When CdRuSrH6 (#8) is calculated with rev-vdW-DF2 (remark: doubtful), the effective mass of electrons is 0.82 m0.
We ran MACE-MPA-0 (machine-learned potential) on ZnCs2F5 (#123) (-1% equibiaxial strain in (001)) and found that its lowest optical-branch frequency at the BZ center (negative for an imaginary mode) is -52.18 cm^-1.
When TiMnIrNi (Pmmm) is calculated with r2SCAN (remark: not the ground state), the calculated band gap Eg is 0.00 eV.
We ran r2SCAN on IrV (#63) (remark: doubtful) and found that its electrical resistivity at 300 K is 69.0 μΩ-cm.
We ran PBEsol on PbBeSb2 (#122) and found that its density of electronic states g(E) within roughly 0.2 eV on either side of the Fermi level is 0.149 states/eV per atom.
When GePb3C3Sn (Amm2) is calculated with PET-OMat-S (machine-learned potential) (remark: without LO-TO splitting), the highest optical phonon frequency at Γ is 450 cm^-1.
We ran N12 on Cu3W (#221) (keeping the WRu3 lattice) (remark: doubtful; without LO-TO splitting) and found that its highest optical phonon frequency at Γ is 132 cm^-1.
We ran MACE-MPA-0 (machine-learned potential) on Ca2SrBaP2O (#107) (uniaxial [001] strain of -1%) (remark: without LO-TO splitting) and found that its highest optical phonon frequency at Γ is 373 cm^-1.
When Ga2AlPBi2 (#119) is calculated with r2SCAN, the formation energy per atom is -0.08 eV/atom.
We ran PBEsol on Ba4GeS5 (#79) and found that its lowest optical-branch frequency at the BZ center (negative for an imaginary mode) is -64.07 cm^-1, its mean high-frequency relative permittivity is 5.842, its polarization-averaged long-wavelength refractive index is 2.417 and its birefringence Δn (ne − no) is -0.136.
When IrHf3Zr2 (#166) is calculated with SevenNet-l3i5 (machine-learned potential), the Hill-averaged shear modulus GH is 28.86 GPa, the E_Hill is 80.42 GPa, the elastic constant C11 is 161.0 GPa, the elastic constant C12 is 98.64 GPa, the elastic constant C13 is 107.7 GPa and the elastic constant C33 is 184.6 GPa.
When AgZn2I5 (P1) is calculated with MACE-MPA-0+D3(BJ) (machine-learned potential), the average volume per atom is 35.8 Å³/atom.